DFT-r2SCAN predicts that Zr2Zn2Sn (I41/amd) has a net magnetic moment of 0.00 μB per atom.